Computed values

PBEsol run on B2 IrAl in Pm3̄m, under biaxial strain of -0.75% in the (111) plane finished: volume = 13 Å³/atom
PBEsol run on tetragonal KGaSiS₄ in I4̄, I4̄ ordering, 33% unlike pairs finished: energy relative to the I-4 order with 100% unlike pairs = 58.17 meV/atom
LDA run on tetragonal TaIr₃Al₂ in P4/mmm, at 5 GPa finished: density of states within about 0.2 eV of the Fermi level = 0.253 states/eV per atom
r2SCAN run on monoclinic Sr₂HfPtO₆ in C2/m, at 5 GPa (remark: doubtful) finished: mean electron effective mass = 0.48 m_e